Simulation summary

At the PBEsol on HSE06 geometries level, O on N's site next to a vacancy of B in h-BN (P63/mmc) (at the measured lattice, charge -1, spin 1/2, about C2v symmetry, nucleus: N with 2 B at 1.39 to 1.40 Å, with the most spin, mean of 2 alike) shows an isotropic hyperfine parameter A_iso of ¹⁴N of 86.2 MHz, a ¹⁴N anisotropic hyperfine constant b (A∥ = a + 2b) of 20.5 MHz, a ¹⁴N NQCC of -0.87 MHz and an integrated spin magnetization in the atom's Voronoi volume of 0.425 electrons. At the HSE06 hybrid DFT level, Zn on the Al site next to Mg on the Al site in wurtzite AlN (P6_3mc, No. 186) (charge -1, spin 1/2, about Cs symmetry, nucleus: N with 3 Al at 1.85 to 1.86 Å and 1 Mg at 2.07 Å, 3.15 Å from the atom with the most spin) shows an isotropic hyperfine parameter A_iso of ¹⁴N of 3.74 MHz, a ¹⁴N anisotropic hyperfine constant b (A∥ = a + 2b) of 3.08 MHz, a ¹⁴N NQCC of -0.34 MHz, an asymmetry parameter η of 0.77, an integrated spin magnetization in the atom's Voronoi volume of 0.056 electrons and a l = 0 projected spin population in the atom's PAW sphere of 0.002 electrons. At the HSE06 hybrid DFT level, a substitutional N impurity next to a substitutional Be impurity in diamond (C) (charge +1, spin 1, about C3v symmetry, nucleus: N with 3 C at 1.51 Å and 1 Be at 1.59 Å, part of the defect, 2.75 Å from the atom with the most spin) shows an isotropic hyperfine parameter A_iso of ¹⁴N of -1.41 MHz, a ¹⁴N anisotropic hyperfine constant b (A∥ = a + 2b) of -0.10 MHz, a ¹⁴N NQCC of -4.91 MHz, an asymmetry parameter η of 0.00, an integrated spin magnetization in the atom's Voronoi volume of 0.007 electrons and a l = 0 projected spin population in the atom's PAW sphere of -0.001 electrons. At the r²SCAN on HSE06 geometries level, Ni on the Si site in Si2N2O (Cmc2_1, No. 36) (charge -2, spin 1, about C1 symmetry, nucleus: N with 2 Si at 1.65 Å and 1 Ni at 1.95 Å, 1.95 Å from the atom with the most spin, mean of 2 alike) (remark: in a test radical the isotropic part was over 25% off the all-electron value) shows an isotropic hyperfine parameter A_iso of ¹⁴N of 12.9 MHz and a ¹⁴N anisotropic hyperfine constant b (A∥ = a + 2b) of 1.93 MHz. According to PBEsol on HSE06 geometries, antisite Si on the N sublattice next to Al on the Si site in β-Si3N4 (P6_3/m, No. 176) (charge +1, spin 1/2, on the N site with 3 Si at a mean 1.73 Å, about C1 symmetry, nucleus: N with 2 Si at 1.70 to 1.71 Å and 1 Al at 1.78 Å, 2.94 Å from the atom with the most spin) (remark: this charge is never the stable one) has an isotropic hyperfine parameter A_iso of ¹⁴N of 20.9 MHz, a ¹⁴N anisotropic hyperfine constant b (A∥ = a + 2b) of 4.16 MHz and an integrated spin magnetization in the atom's Voronoi volume of 0.087 electrons. According to DD-PBE0 on HSE06 geometries, N on the O site next to Cl on the O site in monoclinic ZrO2 (charge -1, spin 1/2, on the O site with 4 Zr at a mean 2.21 Å and the O site with 3 Zr at a mean 2.09 Å, about C1 symmetry, nucleus: N with 4 Zr at 2.13 to 2.24 Å, part of the defect, 4.81 Å from the atom with the most spin) has an isotropic hyperfine parameter A_iso of ¹⁴N of -0.06 MHz, a ¹⁴N anisotropic hyperfine constant b (A∥ = a + 2b) of -0.02 MHz, a ¹⁴N NQCC of -0.74 MHz and an integrated spin magnetization in the atom's Voronoi volume of 0.000 electrons. According to r²SCAN on HSE06 geometries, interstitial Li next to Li on the Ga site in wurtzite GaN (P6_3mc, No. 186) (charge 0, spin 1/2, about Cs symmetry, nucleus: N with 4 Ga at 1.93 to 1.95 Å, 2.98 Å from the atom with the most spin, mean of 2 alike) (remark: in a test radical the isotropic part was over 25% off the all-electron value) has an isotropic hyperfine parameter A_iso of ¹⁴N of 4.32 MHz and a ¹⁴N anisotropic hyperfine constant b (A∥ = a + 2b) of 3.34 MHz. At the DD-PBE0 on HSE06 geometries level, interstitial H next to N on the O site in θ-Al2O3 (C2/m, No. 12) (charge +1, spin 1/2, on the O site with 3 Al at a mean 1.79 Å, about C1 symmetry, nucleus: N with 3 Al at 1.82 to 1.91 Å, part of the defect and with the most spin) (remark: this charge is never the stable one) shows an isotropic hyperfine parameter A_iso of ¹⁴N of 26.3 MHz, a ¹⁴N anisotropic hyperfine constant b (A∥ = a + 2b) of 40.3 MHz, a ¹⁴N NQCC of 5.63 MHz and an integrated spin magnetization in the atom's Voronoi volume of 0.867 electrons.